| formula | space group | case | functional | result |
|---|---|---|---|---|
| PdSbAs | Pmn21 | +1.6% biaxial strain in the (001) plane | r²SCAN+SOC | volume 22 Å³ per atom |
| SrCa2Se3 | P-3m1 | - | DD-RSH-CAM | computed smallest direct gap 4.399 eV |
| RbNa2SbO4 | I-42m | - | MACE-MPA-0+D3(BJ) (machine-learned potential) | shear modulus (Hill average) 19.47 GPa; Young's modulus (Hill average) 50.88 GPa; elastic constant C11 90.45 GPa; elastic constant C12 30.58 GPa; elastic constant C13 31.05 GPa; elastic constant C33 47.81 GPa |
| Y2CS | R3m | -2.25% biaxial strain in (11-20), no Poisson relaxation | GGA-PBEsol | energy relative to the unstrained cell 17.59 meV/atom; mean in-plane stress, positive in tension -6.800 GPa |